{"compound": "CaCr₂HfO₆ (calcium chromium hafnium oxide)", "space_group": "R3, No. 146", "system": "neutral Ca vacancy (VCa), 40-atom supercell, elemental reference states", "method": "r²SCAN", "remark": "doubtful", "formation enthalpy [eV]": 7.82}
{"compound": "CrAu₅ intermetallic", "space_group": "Cmmm, No. 65", "system": "neutral interstitial O atom (Oᵢ), supercell of 24 atoms, under gold-rich conditions", "method": "HSE06", "remark": "doubtful: it includes the strain energy of another functional's geometry", "formation enthalpy [eV]": 2.17}
{"compound": "ScNi4Cu", "space_group": "F-43m", "system": "neutral Sc vacancy, 24-atom cell, from the pure elements", "method": "LDA", "remark": "doubtful: it includes the strain energy of another functional's geometry", "formation enthalpy [eV]": 5.91}
{"compound": "RhPt₄Al₅ intermetallic", "space_group": "P4/m, No. 83", "system": "neutral Al vacancy (VAl) (8-fold site), 30-atom supercell, elemental reference states", "method": "r²SCAN", "formation enthalpy [eV]": 1.37}
{"compound": "ZrNi₄Ga intermetallic", "space_group": "F4̄3m, No. 216", "system": "neutral Ga on the Zr site (GaZr), 24-atom supercell, elemental reference states", "method": "HSE06", "remark": "doubtful: it includes the strain energy of another functional's geometry", "formation enthalpy [eV]": 1.62}
{"compound": "NaYP2S6", "space_group": "P-1", "system": "neutral Y vacancy, 40-atom cell, from the pure elements", "method": "r²SCAN", "formation enthalpy [eV]": 9.27}
{"compound": "Ba₃Nb₂TiO₉ (barium niobium titanium oxide)", "space_group": "P3̄m1, No. 164", "system": "neutral Nb vacancy (VNb), 30-atom supercell, elemental reference states", "method": "HSE06", "remark": "doubtful: it includes the strain energy of another functional's geometry", "formation enthalpy [eV]": 5.28}
{"compound": "Sc₅TiRu₆ intermetallic", "space_group": "Cmmm, No. 65", "system": "neutral Ru vacancy (VRu) (next to 6 Ru, 7 Sc and 1 Ti), 36-atom supercell, elemental reference states", "method": "HSE06", "remark": "doubtful: it includes the strain energy of another functional's geometry", "formation enthalpy [eV]": 1.85}
{"compound": "ScCrO3", "space_group": "Pnma", "system": "neutral O vacancy (site 2 of 2), 40-atom cell, from the pure elements", "method": "r²SCAN", "remark": "not the ground state", "formation enthalpy [eV]": 5.80}
{"compound": "CaAu₄Al₈Si (calcium gold aluminum silicide)", "space_group": "P4mm, No. 99", "system": "neutral Au vacancy (VAu) (site 3 of 4), 28-atom supercell, elemental reference states", "method": "SevenNet-0 (machine-learned potential)", "formation enthalpy [eV]": 1.96}
{"compound": "Cd₂HgZn₃S₆ (cadmium mercury zinc sulfide)", "space_group": "Pm, No. 6", "system": "neutral native Hg interstitial (Hgᵢ), 24-atom supercell, elemental reference states", "method": "r²SCAN", "formation enthalpy [eV]": 2.87}
{"compound": "Y₂Ni₄AlSi₃ (yttrium nickel aluminum silicide)", "space_group": "P4̄m2, No. 115", "system": "neutral Al on the Y site (AlY), 30-atom supercell, elemental reference states", "method": "HSE06", "remark": "doubtful: it includes the strain energy of another functional's geometry", "formation enthalpy [eV]": 3.26}
{"compound": "Cu₂MnGeSe₄", "space_group": "I4̄2m, No. 121", "system": "neutral Se on the Ge site (SeGe), 32-atom supercell, elemental reference states", "method": "r²SCAN", "formation enthalpy [eV]": 2.20}
{"compound": "Zr₂Cu₂GeSiP₂", "space_group": "P4̄m2, No. 115", "system": "neutral P on the Cu site (PCu) (site 2 of 2), 32-atom supercell, elemental reference states", "method": "LDA", "remark": "doubtful: it includes the strain energy of another functional's geometry", "formation enthalpy [eV]": 2.56}
{"compound": "In4GaAl2As7", "space_group": "Cm", "system": "neutral As vacancy (site 1 of 7), 42-atom cell, from the pure elements", "method": "r²SCAN", "remark": "doubtful", "formation enthalpy [eV]": 3.39}
{"compound": "Sc₂Pd₂Pb intermetallic", "space_group": "P4/mbm, No. 127", "system": "neutral interstitial N atom (Nᵢ), 30-atom supercell, elemental reference states", "method": "HSE06", "remark": "doubtful: it includes the strain energy of another functional's geometry", "formation enthalpy [eV]": -0.43}
{"compound": "Pt₅GaAs (platinum gallium arsenide)", "space_group": "P4/mmm, No. 123", "system": "neutral Ga on the As site (GaAs), 28-atom supercell, elemental reference states", "method": "r²SCAN", "formation enthalpy [eV]": -0.60}
{"compound": "GdZnAsO", "space_group": "P4/nmm, No. 129", "system": "neutral Zn vacancy (VZn), 32-atom supercell, elemental reference states", "method": "SevenNet-0 (machine-learned potential)", "formation enthalpy [eV]": 0.87}
{"compound": "CoNiInSb (cobalt nickel indium antimonide)", "space_group": "Pmma, No. 51", "system": "neutral In vacancy (VIn), 32-atom supercell, elemental reference states", "method": "HSE06", "remark": "doubtful: it includes the strain energy of another functional's geometry", "formation enthalpy [eV]": 1.41}
{"compound": "MgZnSe2", "space_group": "Cm", "system": "neutral Zn vacancy (site 1 of 3), 24-atom cell, from the pure elements", "method": "HSE06", "remark": "doubtful: it includes the strain energy of another functional's geometry", "formation enthalpy [eV]": 4.26}
{"compound": "MgSc₄PtCu₂ intermetallic", "space_group": "R3̄m, No. 166", "system": "neutral Cu vacancy (VCu), 32-atom supercell, elemental reference states", "method": "PBEsol", "formation enthalpy [eV]": 1.30}
{"compound": "ScZrCu₁₀ intermetallic", "space_group": "Pmmm, No. 47", "system": "neutral Cu vacancy (VCu) (site 1 of 5), 24-atom supercell, elemental reference states", "method": "optPBE-vdW", "remark": "doubtful: it includes the strain energy of another functional's geometry", "formation enthalpy [eV]": 0.60}
{"compound": "SrMg6Au4", "space_group": "P-6m2", "system": "neutral Mg-on-Au antisite (9-fold site), 33-atom cell, from the pure elements", "method": "PBEsol", "formation enthalpy [eV]": 2.49}
{"compound": "SrNi3Si2", "space_group": "P63/mmc", "system": "neutral Ni-on-Si antisite, 36-atom cell, from the pure elements", "method": "MACE-MPA-0 (machine-learned potential)", "formation enthalpy [eV]": 2.00}